First-principles data

hybrid DFT (HSE06) gives RbNaZnS2 (C2/c) a mean distance from Rb to its 6 nearest neighbours of 3.452 Å.